DFT results

We ran r2SCAN on tetragonal Sr<sub>3</sub>YAg<sub>4</sub> [P4/mmm] and found that its resistivity–mean free path product along the worst axis is 15.7 ×10⁻¹⁶ Ω m².

We ran r2SCAN on rhombohedral Sr<sub>2</sub>Al<sub>3</sub>Ge [R-3m] and found that its resistivity–mean free path product along the worst axis is 20.5 ×10⁻¹⁶ Ω m².

We ran r2SCAN on MgHf4InN2 [P-6m2] and found that its resistivity–mean free path product along the worst axis is 23.6 ×10⁻¹⁶ Ω m².

We ran r2SCAN on orthorhombic MnIr<sub>6</sub>In<sub>5</sub> [Cmmm] and found that its resistivity–mean free path product along the worst axis is 30.8 ×10⁻¹⁶ Ω m² and its current spin polarization is 9 %.

When trigonal HfRh<sub>3</sub>Zn<sub>2</sub> [P-3m1] is calculated with r2SCAN, the resistivity–mean free path product along the worst axis is 23.0 ×10⁻¹⁶ Ω m².

When LaYPd2As2 [P-3m1] is calculated with r2SCAN, the resistivity–mean free path product along the worst axis is 79.0 ×10⁻¹⁶ Ω m².

We ran r2SCAN on monoclinic LaY<sub>2</sub>Pd<sub>4</sub>Ga<sub>2</sub> [C2/m] and found that its resistivity–mean free path product along the worst axis is 23.1 ×10⁻¹⁶ Ω m².

We ran r2SCAN on La2RhIrIn4 [Amm2] and found that its resistivity–mean free path product along the worst axis is 22.8 ×10⁻¹⁶ Ω m².

We ran r2SCAN on tetragonal Nb<sub>2</sub>NiIr [P4/mmm] and found that its resistivity–mean free path product along the worst axis is 7.10 ×10⁻¹⁶ Ω m².

When triclinic ZrPd<sub>7</sub>Au<sub>4</sub> [P-1] is calculated with r2SCAN, the resistivity–mean free path product along the worst axis is 22.9 ×10⁻¹⁶ Ω m².

We ran r2SCAN on In3Ga9Al2 [Immm] and found that its resistivity–mean free path product along the worst axis is 14.0 ×10⁻¹⁶ Ω m².

We ran r2SCAN on trigonal NiPtSn<sub>2</sub> [P-3m1] and found that its resistivity–mean free path product along the worst axis is 18.0 ×10⁻¹⁶ Ω m².

When orthorhombic YZr<sub>2</sub>RhPt<sub>2</sub>Zn<sub>3</sub> [Amm2] is calculated with r2SCAN, the resistivity–mean free path product along the worst axis is 17.2 ×10⁻¹⁶ Ω m².

When rhombohedral Mg<sub>4</sub>RhPd<sub>2</sub>Au [R-3m] is calculated with r2SCAN, the resistivity–mean free path product along the worst axis is 10.3 ×10⁻¹⁶ Ω m².

We ran r2SCAN on orthorhombic Ca<sub>2</sub>Zn<sub>2</sub>Sn [Cmmm] and found that its resistivity–mean free path product along the worst axis is 36.4 ×10⁻¹⁶ Ω m².

When orthorhombic FePd<sub>4</sub>Pt<sub>3</sub> [Pmmn] is calculated with r2SCAN, the resistivity–mean free path product along the worst axis is 14.6 ×10⁻¹⁶ Ω m² and the current spin polarization is 43 %.

When Ti3SnCN [P-3m1] is calculated with r2SCAN, the resistivity–mean free path product along the worst axis is 45.9 ×10⁻¹⁶ Ω m².

We ran r2SCAN on monoclinic TaPdAu<sub>4</sub> [C2/m] and found that its resistivity–mean free path product along the worst axis is 21.3 ×10⁻¹⁶ Ω m².

When hexagonal Ta<sub>5</sub>Ge<sub>3</sub>B [P6<sub>3</sub>/mcm] is calculated with r2SCAN, the resistivity–mean free path product along the worst axis is 19.1 ×10⁻¹⁶ Ω m².

We ran r2SCAN on orthorhombic NbRuPtCu [Pmmm] and found that its resistivity–mean free path product along the worst axis is 26.2 ×10⁻¹⁶ Ω m².

We ran r2SCAN on orthorhombic Sr<sub>2</sub>NiAu [Amm2] and found that its resistivity–mean free path product along the worst axis is 45.4 ×10⁻¹⁶ Ω m².

When hexagonal AgZn<sub>3</sub>Al<sub>3</sub> [P6<sub>3</sub>/m] is calculated with r2SCAN, the resistivity–mean free path product along the worst axis is 10.7 ×10⁻¹⁶ Ω m².

We ran r2SCAN on rhombohedral LaAu<sub>4</sub>In<sub>3</sub> [R-3m] and found that its resistivity–mean free path product along the worst axis is 24.1 ×10⁻¹⁶ Ω m².

We ran r2SCAN on monoclinic Ba<sub>2</sub>PdZn<sub>2</sub> [C2/m] and found that its resistivity–mean free path product along the worst axis is 31.0 ×10⁻¹⁶ Ω m².